First-principles data

compound & space group & theory & remark & result \\
\hline
orthorhombic GaPtNb$_{14}$ & Cmmm & r2SCAN & metallic, and in good metals electrons carry most of the heat & B/G 3.91; speed of longitudinal sound waves 5.15 km s⁻¹; speed of sound (transverse waves) 2.25 km s⁻¹; v$_{m}$ 2.54 km s⁻¹; Debye temperature T$_{D}$ 291 K; glass limit of κ$_{lat}$ 0.79 W/mK \\
Cs3Rb2KF6 & C2/m & HSE06 & - & calculated VBM–CBM gap 7.51 eV \\
hexagonal GaCuTi & P6$_{3}$/mmc & r2SCAN & - & magnetization M 0.00 Bohr magnetons per atom \\
monoclinic C$_{14}$H$_{13}$IN$_{2}$O$_{5}$ & Cc & r2SCAN+rVV10 & - & effective mass of electrons 21.00 mₑ \\
tetragonal InZn$_{4}$Y$_{5}$ & P4/mmm & r2SCAN & - & G 38.7 GPa; E 96.9 GPa; Poisson ratio 0.25; crystal density 5.83 g/cm³; bulk modulus (K) 65.2 GPa; universal anisotropy index (5G_V/G$_{R}$ + K$_{V}$/K$_{R}$ − 6) 0.69 \\
tetragonal HgCuCs$_{2}$F$_{6}$ & I4/mmm & r2SCAN & - & convex hull distance ΔE$_{hull}$ 0.0 meV/atom; E$_{coh}$ per atom 3.39 eV atom⁻¹; crystal density 6.05 g/cm³; heat of formation with spin-orbit effects included -2.288 eV atom⁻¹ \\
orthorhombic Na$_{3}$B$_{6}$O$_{10}$Cl & P2$_{1}$2$_{1}$2$_{1}$ & r2SCAN shifted to the HSE06 gap & - & optical absorption edge at 1 μm⁻¹ (direct transitions only) 6.91 eV; calculated E$_{onset}$ − E$_{g}$ 0.14 eV; optical absorption edge at 10 μm⁻¹ (direct transitions only) 8.05 eV; α$_{dir}$(589 nm) 0.00 per μm; ideal PCE at 0.5 μm absorber thickness (direct transitions only) 0.0 % \\
rhombohedral Mo$_{3}$VZr$_{2}$ & R$\bar{3}$m & r2SCAN & - & maximum ρλ over the transport axes 17.2 ×10⁻¹⁶ Ω m² \\